DFT results

According to PBEsol on HSE06 geometries, the B–P complex (B_Ga–P_N) in wurtzite GaN (charge +1, spin 1/2, about Cs symmetry, nucleus: Ga with 4 N at 1.95 to 2.09 Å, 3.1 Å from the atom with the most spin) (remark: this charge is never the stable one) has a CQ(⁶⁹Ga) of 18.9 MHz and a site spin magnetisation (Voronoi-cell integration) of 0.001 electrons.